DFT results

Calculations on Rb2Na3LiH6 (#5) with GGA-PBEsol (remark: doubtful: the cell and its end members may not have kept one structure) yield an alloy formation enthalpy from the Immm parent compounds RbNa2H3 and RbLi2H3 of 11.19 meV/atom. Calculations on RbNaLiH3 (Imm2) with MACE-MPA-0 (machine-learned potential) (remark: doubtful: the cell and its end members may not have kept one structure) yield an alloy formation enthalpy from the Immm parent compounds RbNa2H3 and RbLi2H3 of 17.11 meV/atom.